With r²SCAN, we obtain for Li8WSe3O16 in P2 a mean electron mass of 1.14 m_e.